DFT results

[HSE06] wurtzite GaN (P63mc), As on N's site next to Fe on Ga's site, charge +1, spin 2, about C3v symmetry, nucleus: Ga with 4 N at 1.94 to 2.00 Å, 4.66 Å from the atom with the most spin (remark: may be spin-contaminated): ⁶⁹Ga nuclear quadrupole coupling eQV_zz/h = 13.0 MHz, electric field gradient asymmetry parameter = 0.00, net spin within the atom's Voronoi cell = 0.003 electrons, PAW-sphere p spin population of the atom = 0.002 electrons